Simulation summary

Within r²SCAN, MgCuAgZn₆ (space group Cm, monoclinic) is found to have a minimum first-shell coordination distance d_min of Mg of 2.719 Å and a longest Mg–neighbour distance in the first coordination sphere of 2.864 Å.